DFT results

Si, Nb in an interstitial position, charge +1, spin 1, about C3v symmetry, nucleus: Si with 4 Si at 2.35 to 2.36 Å, 5.95 Å from the atom with the most spin, mean of 6 alike
functional: r2SCAN on HSE06 geometries
remark: sensitive to the k-mesh; the isotropic part lacks core polarization
²⁹Si Fermi contact term: -4.00 MHz
²⁹Si anisotropic hyperfine parameter b (with A∥ = a + 2b): -0.61 MHz